Simulation summary

[DFT-LDA] ZnNiAs (space group P4/nmm, #129): electronic DOS in a window of about ±0.2 eV centered on the Fermi energy = 0.436 states/eV per atom, VRH shear modulus G = 49.31 GPa, VRH Young's modulus = 131.6 GPa, elastic stiffness constant C11 = 195.9 GPa, elastic stiffness constant C12 = 83.06 GPa, elastic stiffness constant C13 = 96.02 GPa
[hybrid DFT (HSE06)] half-Heusler SnPtSc: electronic DOS in a window of about ±0.2 eV centered on the Fermi energy = 0.666 states/eV per atom, average band velocity magnitude at E_F = 4.929 10⁵ m/s
[PBEsol+SOC] PdCo₂Si₂(100) surface (space group P4/mbm, #127), 6.6 Å thick: electronic DOS in a window of about ±0.2 eV centered on the Fermi energy = 0.739 states/eV per atom, maximum local spin moment = 0.790 Bohr magnetons, maximum absolute site-resolved orbital moment m_orb = 0.050 Bohr magnetons
[DFT (PBEsol)] ZnCuScMg(110) surface (space group F-43m, #216), 4.5 Å thick: electronic DOS in a window of about ±0.2 eV centered on the Fermi energy = 0.716 states/eV per atom
[DFT (PBEsol)] GaNi₂Y(10-10) surface (space group R-3m, #166), 11.8 Å thick: electronic DOS in a window of about ±0.2 eV centered on the Fermi energy = 0.629 states/eV per atom
[DFT (PBEsol)] Pt₆Co₅Mo(001) surface (space group Immm, #71), 5.7 Å thick: electronic DOS in a window of about ±0.2 eV centered on the Fermi energy = 1.447 states/eV per atom, degree of spin polarisation around E_F = -60.19 %, maximum local spin moment = 1.912 Bohr magnetons
[DFT (r2SCAN)] CaLa2Ir (space group R-3m), (11-20) surface, 8.3 Å film: electronic DOS in a window of about ±0.2 eV centered on the Fermi energy = 1.040 states/eV per atom
[hybrid DFT (HSE06)] Y₃Te₂S₂(001) surface (space group C2/m, #12), 7.2 Å thick: electronic DOS in a window of about ±0.2 eV centered on the Fermi energy = 0.307 states/eV per atom
[DFT (PBEsol)] Al₃CoLa₃Si₂(10-10) surface (space group P-62m, #189), 12.2 Å thick: electronic DOS in a window of about ±0.2 eV centered on the Fermi energy = 0.601 states/eV per atom
[hybrid DFT (HSE06)] Mg3Y3Cu2Ga (space group P-62m), (10-10) surface, 6.4 Å film: electronic DOS in a window of about ±0.2 eV centered on the Fermi energy = 0.771 states/eV per atom
[r2SCAN+SOC] Zn₅Au(010) surface (space group P2₁/m, #11), 12.0 Å thick (remark: doubtful): electronic DOS in a window of about ±0.2 eV centered on the Fermi energy = 0.255 states/eV per atom
[mBEEF] La2Pd6Sn (space group P-3m1), (10-11) surface, 15.4 Å film: electronic DOS in a window of about ±0.2 eV centered on the Fermi energy = 0.516 states/eV per atom
[hybrid DFT (HSE06)] V₂Hf₂C₃(001) surface (space group C2/m, #12), 14.9 Å thick: electronic DOS in a window of about ±0.2 eV centered on the Fermi energy = 0.185 states/eV per atom, degree of spin polarisation around E_F = 39.99 %, maximum local spin moment = 1.221 Bohr magnetons
[HSEsol] In₂PtSc(001) surface (space group Cmcm, #63), 15.1 Å thick: electronic DOS in a window of about ±0.2 eV centered on the Fermi energy = 0.340 states/eV per atom
[HISS] SrAg2Zn2 (space group P4/nmm), (100) surface, 8.9 Å film (remark: doubtful): electronic DOS in a window of about ±0.2 eV centered on the Fermi energy = 0.401 states/eV per atom
[DFT (PBEsol)] Ru4Ir4Ni (space group I4/mmm), (110) surface, 11.3 Å film: electronic DOS in a window of about ±0.2 eV centered on the Fermi energy = 1.179 states/eV per atom
[DFT (PBEsol)] InZnZr₂(100) surface (space group I4/mmm, #139), 8.7 Å thick: electronic DOS in a window of about ±0.2 eV centered on the Fermi energy = 0.910 states/eV per atom
[MS-PBEl] BiNi₂LaSb(100) surface (space group P4/nmm, #129), 6.8 Å thick: electronic DOS in a window of about ±0.2 eV centered on the Fermi energy = 0.735 states/eV per atom
[r2SCAN+SOC] W2PtPd3 (space group Pmm2): electronic DOS in a window of about ±0.2 eV centered on the Fermi energy = 0.532 states/eV per atom
[rev-vdW-DF2] TiHfSi(10-10) surface (space group P-62m, #189), 6.0 Å thick: electronic DOS in a window of about ±0.2 eV centered on the Fermi energy = 1.429 states/eV per atom
[DFT-LDA] Cu₃Ag₂(100) surface (space group P4/mmm, #123), 9.7 Å thick: electronic DOS in a window of about ±0.2 eV centered on the Fermi energy = 0.328 states/eV per atom
[HISS] Ga₂La₃Ge₄ (space group C2/m, #12): electronic DOS in a window of about ±0.2 eV centered on the Fermi energy = 0.327 states/eV per atom
[DFT (r2SCAN)] Pd₃Sr₂ (space group Cmce, #64): electronic DOS in a window of about ±0.2 eV centered on the Fermi energy = 0.236 states/eV per atom
[hybrid DFT (HSE06)] Al₂GaPdLa(010) surface (space group Imm2, #44), 8.7 Å thick: electronic DOS in a window of about ±0.2 eV centered on the Fermi energy = 0.553 states/eV per atom
[r2SCAN+D3(BJ)] Hf₂SeTe₃ (space group Pm, #6): electronic DOS in a window of about ±0.2 eV centered on the Fermi energy = 0.105 states/eV per atom
[DFT (PBEsol)] ScY₂Mg (space group P4/mmm, #123): electronic DOS in a window of about ±0.2 eV centered on the Fermi energy = 1.544 states/eV per atom, average band velocity magnitude at E_F = 1.929 10⁵ m/s, VRH shear modulus G = 18.85 GPa, VRH Young's modulus = 49.47 GPa, elastic stiffness constant C11 = 70.92 GPa, elastic stiffness constant C12 = 21.41 GPa
[BEEF-vdW] ZnV₂N(10-10) surface (space group P6₃/mmc, #194), 7.4 Å thick: electronic DOS in a window of about ±0.2 eV centered on the Fermi energy = 0.859 states/eV per atom
[rVV10] SnGeTe₃ (space group P-31m, #162): electronic DOS in a window of about ±0.2 eV centered on the Fermi energy = 0.438 states/eV per atom
[r2SCAN+SOC] Zn₅Cu₄Ba₂(100) surface (space group C2/m, #12), 5.1 Å thick: electronic DOS in a window of about ±0.2 eV centered on the Fermi energy = 0.574 states/eV per atom
[HLE17] PtPd (space group P-6m2): electronic DOS in a window of about ±0.2 eV centered on the Fermi energy = 1.939 states/eV per atom, average band velocity magnitude at E_F = 2.664 10⁵ m/s
[r2SCAN+D3(BJ)] AlCu₄Pt₃(11-20) surface (space group R3m, #160), 6.8 Å thick: electronic DOS in a window of about ±0.2 eV centered on the Fermi energy = 0.623 states/eV per atom
[DFT-LDA] Ru5Rh (space group C2/m), (100) surface, 14.1 Å film: electronic DOS in a window of about ±0.2 eV centered on the Fermi energy = 1.059 states/eV per atom